DFT results

r²SCAN gives the O self-interstitial complexed with Si at the Hf position (O_i–Si_Hf) in monoclinic HfO2 (P21/c) (charge 0, at a 4-fold site of O, C1 symmetry, atom: the defect's Si, with 5 O as neighbours) a largest principal self-force constant with all other atoms frozen of 33.4 eV/Å², an intermediate principal value of the onsite force-constant tensor Φ_ii (all other atoms clamped) of 28.9 eV/Å² and an on-site force constant along the softest direction (all other atoms fixed) of 23.5 eV/Å².